Simulation summary

compound & space group & case & theory & result \\
\hline
β-Sr2SiO4 & P21/c & Cl on O's site, site 4e at 0.29 0.0 0.57 & DD-RSH-CAM & charge-state transition level (+/-) referenced to the VBM 6.63 eV; charge-state transition level (+/-) under the CBM 1.65 eV \\
GeSiO₄ & P3₁21 & O-site N, on the 6c site with fractional coordinates (0.13, 0.72, 0.79) & DFT-HSE06 & charge-state transition level (+/0) referenced to the VBM 1.35 eV; charge-state transition level (+/0) under the CBM 5.16 eV; charge-state transition level (0/-) referenced to the VBM 3.55 eV; charge-state transition level (0/-) under the CBM 2.95 eV \\